Computed values

B3LYP-D4/C-PCM with 12 explicit outer waters run on neutral complex [Sb(NO3)(OH)2(H2O)] in water, seesaw, singlet, ligand bound by 1 O; ligand, in any protonation state: nitrate finished: mean bond length from Sb to the ligand's O = 2.518 Å, mean bond length from Sb to hydroxide = 2.019 Å, mean bond length from Sb to water = 2.209 Å, number of hydrogen bonds donated to the outer waters = 3, number of hydrogen bonds accepted from the outer waters = 4